DFT results

| Formula | Space group | System | Functional | Near-Fermi-level density of states (DOS, window half-width ≈ 0.2 eV) [states/eV per atom] |
|---|---|---|---|---|
| Ta2Cr | I4/mmm | (0 0 1)-oriented surface, 19.3 Å thick | r2SCAN+rVV10 | 0.851 |